Calculated properties

crystal & symmetry & theory & result \\
\hline
orthorhombic ZrTe5 & No. 63 & r2SCAN+rVV10 & minimum Te–Te interatomic distance 2.75 Å; shortest Zr–Te bond length 2.96 Å \\
Zn5Se4S & R3m & DFT-r2SCAN & shortest Zn–S bond length 2.33 Å; shortest Zn–Se bond length 2.44 Å \\
Ba3IrO7 & P4/mbm & DFT-r2SCAN & shortest Ir–O bond length 1.86 Å; shortest Ba–O bond length 2.67 Å \\
trigonal BaSrAs & No. 156 & r2SCAN+rVV10 & shortest Sr–As bond length 3.09 Å; shortest Ba–As bond length 3.21 Å \\
Zr4N3 & C2/m & DFT-r2SCAN & shortest Zr–N bond length 2.23 Å \\
monoclinic Tl2SeO3 & No. 12 & r2SCAN+rVV10 & shortest Se–O bond length 1.69 Å; shortest Tl–O bond length 2.47 Å \\
V8GaC4 & C2/m & DFT-r2SCAN & shortest V–C bond length 2.00 Å; shortest V–Ga bond length 2.74 Å \\
weberite-type Y3TaO7 & No. 20 & DFT-r2SCAN & shortest Ta–O bond length 1.93 Å; shortest Y–O bond length 2.20 Å \\
trigonal Ca2SeBr2 & No. 164 & r2SCAN+rVV10 & shortest Ca–Br bond length 2.88 Å; shortest Ca–Se bond length 2.97 Å \\
tetragonal Ba2LaIrO6 & No. 84 & DFT-r2SCAN & shortest Ir–O bond length 1.92 Å; shortest La–O bond length 2.32 Å; shortest Ba–O bond length 2.84 Å \\
Ba2CuF6 & I4/mmm & DFT-r2SCAN & shortest Cu–F bond length 1.85 Å; shortest Ba–F bond length 2.61 Å \\
orthorhombic Ir4ZnB3 & No. 47 & DFT-r2SCAN & shortest Ir–B bond length 2.11 Å; shortest Ir–Zn bond length 2.76 Å \\